Calculated properties

HSE06 predicts that K₂Mg₂Si₂O₇ (0001) in P3̄1m (top layer half a plane of K₂O, then Si, from the bulk band edges) has an ionisation energy of 5.54 eV. r2SCAN predicts that Mg₄CdS₅ (112̄0) in P3m1 (top layer Mg₄CdS₅, then Mg₄CdS₅) has a tensile surface stress τ averaged over in-plane directions of 0.1 N/m. r2SCAN+U gives the (131) surface of Ca5VO6 in C2/m (ending in Ca5VO6 over Ca5VO6, from the bulk band edges) an ionisation energy of 2.25 eV. HSE06 predicts that BaAg₂GeSeS₃ (11̄1) in P1 (top layer 2 S, then BaAg₂Ge, from the bulk band edges) has an ionisation energy of 5.19 eV. r2SCAN+rVV10 with HSE06 band edges gives Al₂BiSb in I4̄2d a p-type pinning energy E_pin(p) − E_VBM of -0.43 eV and an n-type doping limit (E_CBM − EF) of -0.06 eV. HSE06 gives calcite-type InBO₃ (011̄2) (top layer half a plane of BO, then O, from the bulk band edges) an ionisation energy of 9.20 eV. r2SCAN+rVV10 with HSE06 band edges gives a magnesium vacancy defect in MgHgSn₂P₄ in I4̄ (remark: further charges may be stable) a zero-phonon line (ZPL) for hole capture at q = 0 of 0.70 eV, a Franck–Condon shift for hole capture at charge 0 of 0.16 eV, a mean phonon energy of the q → q + 1 hole-capture transition with q = 0 of 23 meV, a HR factor S, lower limit (h⁺ capture, charge state 0) of 7.0, a classical NMP hole-capture barrier (initial charge state 0) of 0.46 eV and a free-to-bound emission peak (radiative hole capture, initial q = 0) of 0.54 eV. r2SCAN with HSE06 band edges predicts that substitutional nitrogen on the carbon site in MgB₁₂C₂ in Imma has a (+1/0) donor level above the valence band of 1.66 eV, a (+1/0) donor level below the conduction band of 1.28 eV, a (0/-1) acceptor level above the valence band of 2.63 eV and a (0/-1) acceptor level below the conduction band of 0.31 eV. r2SCAN+rVV10 predicts that a neutral hydrogen vacancy defect in CuZrF₆·4H₂O in P2₁/c (4e site (0.24, 0.71, 0.48), under H-rich conditions) has a defect formation enthalpy ΔHf of 2.62 eV. r2SCAN predicts that HfAu₂ (110) in I4/mmm (top layer HfAu₂, then HfAu₂) has a surface relaxation Δz of the outer Hf atoms (relative to the slab center, outward positive) of -0.03 Å and a surface relaxation Δz of the outer Au atoms (relative to the slab center, outward positive) of 0.03 Å. r2SCAN predicts that the (100) surface of TaMnFeAl in F-43m (ending in TaAl over MnFe) has a workfunction of 3.97 eV. r2SCAN+rVV10 gives Cd₂ZnTe₃ in Cc a volume per atom of 32.3 Å^3/atom. r2SCAN gives a single Cu ↔ Sb site swap in famatinite-type Cu₃SbSe₄ (charge: 0) a swap energy ΔE_swap for two nearby atoms of 1.40 eV. HSE06 gives P migration by the interstitial mechanism in AlN (wurtzite, charge -1) (remark: this method missed its lab check) an E_mig for diffusion in three dimensions of 1.44 eV. HSE06 gives the (110) surface of chalcopyrite AgAlS2 in I-42d (ending in S over AgAl, from the bulk band edges) an electron affinity (EA) of 3.73 eV. DD-RSH-CAM gives In on Mo's site in 2H-MoS2 in P63/mmc (remark: further charges may be stable) a (0/-1) acceptor level above the valence band of 0.45 eV and a (0/-1) acceptor level below the conduction band of 1.03 eV. r2SCAN+rVV10 with HSE06 band edges gives As on Se's site in HfSe3 in P21/m (site 2e at 0.61 0.25 0.83, in the growth that favours it most) a formation energy (EF = Eg/2) of 1.61 eV. r2SCAN with HSE06 band edges predicts that a barium vacancy defect in Ba₃(BO₃)P in P6₃/mmc (crystallographic site 4f, x/a = 1/3, y/b = 2/3, z/c = 0.6) (remark: further charges may be stable) has a number of unpaired spins in charge state -1 of 1 and a number of unpaired spins in charge state -2 of 0.00. HSE06 predicts that substitutional chlorine on the selenium site in Rb₃GePSe₇ in P1̄ (site multiplicity 2, Wyckoff letter i, coordinates 0.47, 0.48, 0.7) (remark: further charges may be stable) has a (+1/-1) transition level above the valence band of 1.23 eV and a (+1/-1) transition level below the conduction band of 1.27 eV. r2SCAN predicts that Sr₂Pt₄Al₃Sn (112) in P4̄m2 (top layer Al, then Pt) has a workfunction of 3.67 eV. r2SCAN predicts that Nb₇Mo (100) in P4/mmm (top layer half a plane of Nb, then Nb₃Mo) has a tensile surface stress τ averaged over in-plane directions of 1.9 N/m. r2SCAN+rVV10 gives AgMgInSe₃ (010) in Cm (top layer AgMgInSe₃, then AgMgInSe₃) a surface formation energy of 0.49 J/m2. r2SCAN+rVV10 predicts that Y₅PTe₅ (201̄) in C2/m (top layer Y₃PTe₂, then Y) has a workfunction of 3.14 eV. r2SCAN+rVV10 with HSE06 band edges predicts that substitutional bromine on the selenium site in SbSe₂ in C2/m (Wyckoff 4i, x = 0.35, y = 0, z = 0.4, growth conditions giving the defect its lowest formation energy) (remark: further charges may be stable) has a formation energy (EF = Eg/2) of 0.88 eV. r2SCAN gives the (010) surface of Cu2FeSiS4 in Pmn21 (ending in Cu2S2 over SiS) a tensile surface stress τ averaged over in-plane directions of 0.2 N/m. r2SCAN with HSE06 band edges predicts that a native titanium interstitial in Zr₅Ti₇O₂₄ in Pc (remark: further charges may be stable) has a zero-phonon line (ZPL) for hole capture at q = +3 of 3.53 eV, a Franck–Condon shift for hole capture at charge +3 of 0.88 eV, a mean phonon energy of the q → q + 1 hole-capture transition with q = +3 of 76 meV, a HR factor S, lower limit (h⁺ capture, charge state +3) of 11.7, a classical NMP hole-capture barrier (initial charge state +3) of 1.98 eV and a free-to-bound emission peak (radiative hole capture, initial q = +3) of 2.65 eV. r2SCAN with HSE06 band edges gives hydrogen in an interstitial position in TlPt₂Se₃ in P3̄m1 (optimal growth conditions for forming the defect) a defect formation energy of the +1 charge state for EF at the valence band edge of 1.30 eV, a defect formation energy of the 0 charge state for EF at the valence band edge of 1.96 eV and a defect formation energy of the -1 charge state for EF at the valence band edge of 3.03 eV. DD-RSH-CAM gives a tin antisite on the calcium site in Ca₂SnO₄ in Imma (4a site at (0, 0, 0)) (remark: further charges may be stable) a (+2/+1) double donor level below the conduction band of 0.35 eV. r2SCAN predicts that substitutional tantalum on the hafnium site next to substitutional sulfur on the oxygen site in monoclinic HfO₂ in P2₁/c (remark: S_O–Ta_Hf(+5) may not be converged; the host may rearrange around S_O–Ta_Hf(+5); a level of S_O–Ta_Hf may be missing) has a metastable (+6/+5) transition level above the valence band of -0.47 eV and a metastable (+5/+4) transition level above the valence band of 0.98 eV. r2SCAN+rVV10 with HSE06 band edges gives substitutional fluorine on the sulfur site in α-HgS a ZPL (e⁻ capture at q = 0) of 1.35 eV, a relaxation energy for electron capture in charge state 0 of 1.23 eV, a ⟨ħω⟩ (e⁻ capture, initial q = 0) of 5 meV, a lower limit of the Huang-Rhys parameter for electron capture at q = 0 of 247.7 and a classical activation energy for non-radiative electron capture by a centre of charge 0 of 0.00 eV. r2SCAN+rVV10 with HSE06 band edges gives Bi on Zn's site in Ba2ZnBi2 in Ibam (in the growth that favours it most) a defect formation energy of the +1 charge state for EF at the valence band edge of 1.28 eV, a defect formation energy of the 0 charge state for EF at the valence band edge of 1.66 eV, a defect formation energy of the -1 charge state for EF at the valence band edge of 1.74 eV and a defect formation energy of the -2 charge state for EF at the valence band edge of 2.43 eV. DD-RSH-CAM gives P vacancy in Ga7AlP8 in F-43m (site 16e at 0.88 0.88 0.88) (remark: further charges may be stable) a (+3/+1) transition level above the valence band of 0.22 eV, a (+3/+1) transition level below the conduction band of 2.11 eV, a (+1/0) donor level above the valence band of 1.33 eV, a (+1/0) donor level below the conduction band of 1.00 eV, a (0/-1) acceptor level above the valence band of 1.38 eV and a (0/-1) acceptor level below the conduction band of 0.96 eV.